First-principles data

When CH₃OH on acac-precovered Ru(0001) (2.5 acac/nm²) (1.59 nm² cell, acac: acetylacetonate) is calculated with rev-vdW-DF2, the shortest bond from adsorbate O to surface Ru is 2.24 Å, the longest C-H bond length within the adsorbate is 1.11 Å, the C-O bond length within the adsorbate is 1.43 Å and the O-H bond length within the adsorbate is 1.00 Å. We ran rev-vdW-DF2 on Ru(Me-amd)2(CO)2 adsorbed on Al/Ru-terminated RuAl(110) (Me-amd: N,N'-dimethylacetamidinate) (remark: some starts fell apart, so it may be short-lived) and found that its shortest bond from adsorbate O to surface Ru is 2.24 Å, its longest C-N bond length within the adsorbate is 1.48 Å, its C-C bond length within the adsorbate is 1.51 Å, its longest Ru-N bond length within the adsorbate is 2.22 Å, its longest Ru-C bond length within the adsorbate is 2.13 Å and its longest C-O bond length within the adsorbate is 1.25 Å.